{"formula": "TiN", "sg": "P63/mmc", "experiment": "TiN (Fm-3m): shear modulus 210 GPa (polycrystal, 298 K), Young's modulus 350 GPa", "xc": "PBE", "density of electronic states g(E) within roughly 0.2 eV on either side of the Fermi level [states/eV per atom]": 0.372, "shear modulus (VRH average) [GPa]": 144.7, "aggregate Young's modulus Y (VRH) [GPa]": 369.5, "elastic modulus C11 [GPa]": 542.7, "elastic modulus C12 [GPa]": 159.9, "elastic modulus C13 [GPa]": 113.0}
{"formula": "Hf2Ti3O10", "sg": "R-3m, rhombohedral", "xc": "PBE", "conduction-band effective mass [m₀]": 1.66}
{"formula": "bismuth telluride (Bi2Te3)", "case": "nanosheet, under an in-plane biaxial strain of +0.75%", "xc": "r2SCAN", "VBM depth below vacuum [eV]": 5.68}
{"formula": "diplatinum silicide (Pt2Si)", "sg": "I4/mmm, tetragonal", "case": "uniaxial ε_[001] = +1.5%, ε⊥ = 0", "xc": "PBE", "lowest optical phonon frequency at Γ (imaginary shown as negative) [cm^-1]": 119.2}
{"formula": "schuetteite (Hg3SO6)", "sg": "P3_121, trigonal", "case": "(0001) biaxial strain, ε = +2.4%", "xc": "r2SCAN+D3(BJ)", "strain energy Es [meV/atom]": 8.416, "⟨σ∥⟩ (tension positive) [GPa]": 3.851}
{"formula": "KSnI2Br", "sg": "Amm2, orthorhombic", "case": "at a pressure of 1.5 GPa", "xc": "PBEsol", "volume [A^3/atom]": 40.9}
{"formula": "RuNiGeSi", "sg": "P2_1, monoclinic", "case": "[010] axis strained uniaxially by +0.5%", "xc": "PBE", "volume [A^3/atom]": 13.2}
{"formula": "YIn2N3", "sg": "C2/c", "xc": "PBEsol", "conduction-band effective mass [m₀]": 0.14}